Computed values

Mn on W's site beside a vacancy of Se in free-standing monolayer 2H-WSe2; rev-vdW-DF2 (remark: its spin or shape changed in this method; not checked against measurements); formation energy when neutral (from α-Mn, bcc W and solid Se): 3.29 eV